Calculated properties

LuVS4 [I41/amd] / GGA-PBEsol / volume per atom: 22.4 Å³/atom
ordered W0.5Mo0.5Ge0.5Si1.5 [P4mm], +2.4% isotropic strain within the (001) plane / LAK / electronic density of states near the Fermi level (within about 0.4 eV): 0.098 states/eV per atom
ordered MnSe0.5Te0.5 [P-6m2], -0.5% isotropic strain within the (11-20) plane / GGA-PBE / a: 3.911 Å / c lattice constant: 6.307 Å / ρ: 6.262 g/cm3 / mean nearest-neighbor separation: 2.719 Å / shortest bond length from Te to its first coordination sphere: 2.819 Å / longest center-to-vertex distance in the Te coordination polyhedron: 2.826 Å
MgZn2Te3 [Imm2] / GGA-PBEsol / lowest zone-center optical phonon frequency (negative if imaginary): 48.84 1/cm / relative permittivity εr (electronic contribution, averaged over directions): 7.694 / long-wavelength index of refraction (isotropic average): 2.774